Computed values

a MnSi/a-HfSiO4 stack was studied in DFT-r2SCAN (remark: a learned potential made the glass; this method failed a lab check: effective work function on HfO₂), where its effective work function (EWF) equals 4.53 eV. Within r2SCAN+rVV10, an I41/a SrMoO4(001)/Pbca PdS2(001) stack is found to have a work of separation of 0.458 J/m2, a minimum atom–atom distance between film and substrate of 2.77 angstrom and an interface dipole (ID) of -0.00415 eV.